Computed values

We ran AK13 on SrCu2GeS4 (I-42m) and found that its onset energy of strong light absorption (abs. coeff. 10/μm) is 2.356 eV, its reflectance at 589 nm is 23.25 %, its index of refraction at 589 nm is 2.862, its extinction coefficient at 589 nm is 0.034, its index of refraction at 193 nm is 2.485 and its extinction coefficient at 193 nm is 0.966.
We ran r²SCAN0 on AgYS2O8 (C2/m, monoclinic) (keeping the AgInS2O8 lattice) and found that its onset energy of strong light absorption (abs. coeff. 10/μm) is 9.136 eV, its reflectance at 589 nm is 5.295 %, its index of refraction at 589 nm is 1.598, its extinction coefficient at 589 nm is 0.000, its index of refraction at 193 nm is 1.725 and its extinction coefficient at 193 nm is 0.000.
We ran HSE06+D3 on GaCl3 (P-1) (at 2 GPa) and found that its onset energy of strong light absorption (abs. coeff. 10/μm) is 6.253 eV, its reflectance at 589 nm is 8.021 %, its index of refraction at 589 nm is 1.790, its extinction coefficient at 589 nm is 0.000, its index of refraction at 193 nm is 2.279 and its extinction coefficient at 193 nm is 0.219.
We ran HSE06 hybrid DFT on Sb2SO6 (Ccce, orthorhombic) and found that its onset energy of strong light absorption (abs. coeff. 10/μm) is 4.100 eV, its reflectance at 589 nm is 14.41 %, its index of refraction at 589 nm is 2.224, its extinction coefficient at 589 nm is 0.000, its index of refraction at 193 nm is 2.442 and its extinction coefficient at 193 nm is 1.176.